Calculated properties

| Compound | Space group | Case | Method | Result | experimental value |
|---|---|---|---|---|---|
| Ca<sub>2</sub>Rh<sub>3</sub>As | R-3m | - | r²SCAN | electronic DOS in a window of about ±0.2 eV centered on the Fermi energy 0.482 states/eV per atom | - |
| TiVSi<sub>2</sub> | Pmc2<sub>1</sub> | - | r²SCAN | volume per atom 14 Å^3/atom | - |
| BaSrAg<sub>2</sub>PAs | Imm2 | - | r²SCAN | harmonic average of the effective mass of holes over crystal directions 0.082 m₀; highest Γ-point phonon frequency of the simulation cell 261.5 cm^-1; enthalpy of mixing ΔH<sub>mix</sub> from the P-6m2 end members Sr<sub>2</sub>Ag<sub>2</sub>PAs and Ba<sub>2</sub>Ag<sub>2</sub>PAs 10.11 meV per atom | - |
| PdGeSe<sub>4</sub> | P2/m | - | PBEsol+DMFT | maximum dynamically screened moment of a d shell in the paramagnetic state 0.038 Bohr magnetons; largest equal-time local magnetic moment of any d shell 0.961 Bohr magnetons | - |
| Cd<sub>3</sub>Hg<sub>2</sub>Zn<sub>3</sub>S<sub>8</sub> | P3m1 | - | r²SCAN | E<sub>f</sub> -0.7 eV atom⁻¹ | - |
| rhombohedral GeTe | - | -0.5% biaxial strain parallel to (0001) | PET-MAD-S 1.6 (machine-learned potential) | mean phonon thermal conductivity κ<sub>ph</sub> at a temperature of 300 K 4.144 W m-1 K-1; κ<sub>L</sub> (⊥ c, 300 K) 4.928 W m-1 K-1; c-axis lattice thermal conductivity at room temperature 2.577 W m-1 K-1; average lattice thermal conductivity of the isotopically pure crystal at room temperature 4.285 W m-1 K-1 | unstrained GeTe (R3m): thermal conductivity = 7 W/(m K) (300 K), thermal conductivity = 4.4 W/(m K) |
| InAsSb<sub>2</sub>Se<sub>2</sub>Te<sub>4</sub> | Pm | - | LDA | volume per atom 28 Å^3/atom | - |
| HfGeO<sub>4</sub> | Cmmm | +3% biaxial strain parallel to (001) | DD-r2SCANH | calculated electronic band gap 4.0 eV | - |